DFT results

HSE06 ΔSCF on r2SCAN+rVV10 geometries predicts that a Ta atom (bonded to 5 Cl, and to Ge of the surface) of intact adsorbed TaCl5 on uncovered (100) face of Si0.5Ge0.5, reconstructed into asymmetric dimers with primitive (2×2) periodicity (at a coverage of 0.82/nm²) (remark: not checked against measurements; one random arrangement of the alloy; partly dissociated, with a bond stretched by over 18%; less sure, as electrons probably drifted into a level that the hole pulls down; less sure for a transition metal in a compound) has a Ta 4f7/2 XPS peak shift in binding energy, referenced to Ta with 5 bonded Cl neighbours in TaCl5 vapour of -3.07 eV.

PBEsol ΔSCF on r2SCAN+rVV10 geometries predicts that a surface Ta atom (bonded to 5 N, and to C of the adsorbate; 0.5 Å below the adsorbate-free surface's top heavy atom) beside reacted CH3F (split into CH3 (on Ta) and F (on Ta)) on bare cubic TaN(100), distorted (coverage 0.65 per nm²) (remark: its lab check passed, but had no case like this; the thin slab distorts; the surface is metastable, as it has a lower form; the slab is probably too thin, so it may be 0.4 eV off; other products may be lower) has an E_B(Ta 4f7/2) − E_B(substrate Ta 4f7/2) of -0.33 eV.